| crystal | space group | system | method | result |
|---|---|---|---|---|
| SrBi3Fe3TiO12 | R3 | (10-17) surface | r2SCAN+U | surface energy σ 0.98 J/m² |
| NiHf2N2 | P-3m1 | - | r²SCAN | shear modulus of elasticity 29 GPa; Young's modulus 82 GPa |
| NiAs-type zirconium monotelluride | P63/mmc, No. 194 | - | r²SCAN | shear modulus of elasticity 57 GPa; Young's modulus 143 GPa |
| Cu6TaNbS8 (copper tantalum niobium sulfide) | P-4m2, No. 115 | (1 0 0) surface plane | r²SCAN | surface energy σ 0.65 J/m² |